Within optB88-vdW//r2SCAN+rVV10, the reaction aniline → C6H6N* + H* (by C-H scission) on clean Cu(100) surface (1.01 nm² supercell) (remark: r2SCAN+rVV10 missed its lab check on barriers) is found to have an activation barrier (from the adsorbed state) of 1.33 eV and a transition-state energy (relative to the separated reactants) of 0.42 eV.

Within r2SCAN ΔSCF on r2SCAN+rVV10 geometries, a Hf atom (in Cl3Hf; bonded to 3 Cl, and to O of the surface) of reacted HfCl4 (split into Cl3Hf (on O) and Cl (on Si)) on SiO2 (amorphous, Si-CH3 coverage 4.1 nm⁻²) (coverage = 0.69/nm2) (remark: not checked against measurements; one small patch, and a learned potential made the glass; other products may be lower; less sure for a transition metal in a compound) is found to have a core-level Hf 4f7/2 binding-energy shift (relative to Hf bonded to 4 Cl in gaseous HfCl4) of -1.51 eV, an initial-state part of the Hf 4f7/2 shift (relative to Hf bonded to 4 Cl in gaseous HfCl4) of -0.95 eV and a final-state (screening) part of the Hf 4f7/2 shift (relative to Hf bonded to 4 Cl in gaseous HfCl4) of -0.56 eV.

An O atom (bonded to 3 In; 3.15 Å from the defect) at interstitial H (charge -1; as a hydroxyl; nearest metals Ga at 2.4 Å, In at 2.7 Å, In at 2.8 Å, In at 2.8 Å and In at 3.2 Å) in amorphous indium-gallium oxide (2:1 In:Ga) was studied in HSE06 on r2SCAN geometries (remark: such values missed their lab check; a learned potential made the glass; it may ionize in a larger cell; metals trap two of the electrons, and in HSE06 such forms are almost never as stable as charge +1), where its quadrupole coupling C_Q of ¹⁷O equals 4.98 MHz.

The intrinsic stacking fault (ISF) on (111) in zinc selenide (space group F-43m) (n = 2×10²⁰ cm⁻³) was studied in PBEsol on r2SCAN geometries (remark: not checked against measurements), where its fault energy equals 21.8 mJ/m².